Simulation summary

r2SCAN gives cubic BaMoO3 ((001) plane strained biaxially by +3.6%) a cell volume per atom of 13.8 Å³ per atom.
AM05 predicts that Cs2H2FCl3 (Fmm2) (+2.4% uniaxial strain along [100]) has a cell volume per atom of 29.6 Å³ per atom.